Computed values

crystal & space group & system & method & atomic volume [Å^3/atom] \\
\hline
AgCu11Al4 & P-4m2 & 6 GPa & MACE-MPA-0 (machine-learned potential) & 12 \\